Formula	Space group	Case	Theory	Result
Sn3HfS3Se5	P3m1	ε = +1.5% along [11-20], all other strain components zero	r2SCAN+D3(BJ)	energy relative to the unstrained cell 2.091 meV/atom; uniaxial stress, positive in tension 1.764 GPa
SrKCO3F	P-6m2	biaxial ε_∥ = -3%, (0001) plane	AM05	energy relative to the unstrained cell 12.13 meV/atom; mean in-plane stress, positive in tension -3.977 GPa
B1 ZnO	-	[111] axis strained uniaxially by -0.5%	vdW-DF-cx	energy relative to the unstrained cell 0.220 meV/atom; uniaxial stress, positive in tension -1.403 GPa
Sr2OIBr	Ima2	biaxial ε_∥ = +0.75%, (100) plane	vdW-DF-cx	energy relative to the unstrained cell 0.618 meV/atom; mean in-plane stress, positive in tension 0.431 GPa
β-Y2Si2O7	-	biaxial ε_∥ = +0.75%, (100) plane	PBEsol	energy relative to the unstrained cell 0.851 meV/atom; mean in-plane stress, positive in tension 1.405 GPa
Pt2Mo	Immm	[100] axis strained uniaxially by -0.5%	PET-OMat-S (machine-learned potential)	energy relative to the unstrained cell 0.352 meV/atom; uniaxial stress, positive in tension -1.479 GPa
CuIrSc2	Fm-3m	biaxial ε_∥ = +0.8%, (110) plane	MACE-MPA-0 (machine-learned potential)	energy relative to the unstrained cell 1.243 meV/atom; mean in-plane stress, positive in tension 1.442 GPa
χ-Co3W	-	[0001] axis strained uniaxially by -3%	EAM (force field)	energy relative to the unstrained cell 10.65 meV/atom; uniaxial stress, positive in tension -9.426 GPa
CaN2Cl2	C2/m	biaxial ε_∥ = +1.6%, (001) plane	rVV10	energy relative to the unstrained cell 1.321 meV/atom; mean in-plane stress, positive in tension 0.522 GPa
3R-WS2	-	[11-20] axis strained uniaxially by +1%	r2SCAN+rVV10	energy relative to the unstrained cell 1.284 meV/atom; uniaxial stress, positive in tension 2.312 GPa
C40 CrSi2	P6_222	ε = -3.6% along [0001], all other strain components zero	PET-OMAD-S+D3(BJ) (machine-learned potential)	energy relative to the unstrained cell 21.08 meV/atom; uniaxial stress, positive in tension -17.56 GPa
Ga3AlN4	I-42m	+1.2% biaxial strain in the (001) plane	r2SCAN	energy relative to the unstrained cell 2.603 meV/atom; mean in-plane stress, positive in tension 3.185 GPa
LaFBr2	P63/mmc	-1.5% uniaxial strain along [11-20]	r2SCAN+rVV10	energy relative to the unstrained cell 1.463 meV/atom; uniaxial stress, positive in tension -1.174 GPa
MgBa2S2Br2	I4/mmm	biaxial ε_∥ = +2%, (100) plane	r2SCAN	energy relative to the unstrained cell 5.295 meV/atom; mean in-plane stress, positive in tension 1.381 GPa
zinc-blende AlP	-	biaxial ε_∥ = -3%, (111) plane	PET-OMAD-S (machine-learned potential)	energy relative to the unstrained cell 21.14 meV/atom; mean in-plane stress, positive in tension -5.690 GPa
Mg2SSe	P-4m2	-1.2% uniaxial strain along [001]	PBEsol	energy relative to the unstrained cell 0.264 meV/atom; uniaxial stress, positive in tension -0.278 GPa
Ga4P2AsSb	P3m1	[1-100] axis strained uniaxially by +2%	r2SCAN	energy relative to the unstrained cell 3.022 meV/atom; uniaxial stress, positive in tension 2.143 GPa
Zn2MgO3	P3m1	ε_biax = +4.5% in the (0001) plane, all other strains zero	PET-OMat-S+D3(BJ) (machine-learned potential)	energy relative to the unstrained cell 42.87 meV/atom; mean in-plane stress, positive in tension 11.55 GPa
ReO3-type ZrCaF6	-	biaxial ε_∥ = +2.4%, (001) plane	MACE-MPA-0 (machine-learned potential)	energy relative to the unstrained cell 9.045 meV/atom; mean in-plane stress, positive in tension 2.781 GPa
layered hexagonal MoMgN2	-	ε_biax = -4.5% in the (10-10) plane, all other strains zero	PBEsol	energy relative to the unstrained cell 89.28 meV/atom; mean in-plane stress, positive in tension -36.30 GPa
coesite (SiO2)	C2/c	+1% biaxial strain in the (010) plane	PBEsol	energy relative to the unstrained cell 1.620 meV/atom; mean in-plane stress, positive in tension 2.234 GPa
Pt5Mg	Cmmm	[100] axis strained uniaxially by -0.75%	PET-OMAD-S (machine-learned potential)	energy relative to the unstrained cell 0.424 meV/atom; uniaxial stress, positive in tension -1.202 GPa
KB3S5	P1	[010] axis strained uniaxially by +1.2%	r2SCAN	energy relative to the unstrained cell 1.203 meV/atom; uniaxial stress, positive in tension 1.544 GPa
PbSnSSe	R3m	+1.6% biaxial strain in the (0001) plane	SOGGA	energy relative to the unstrained cell 3.006 meV/atom; mean in-plane stress, positive in tension 1.192 GPa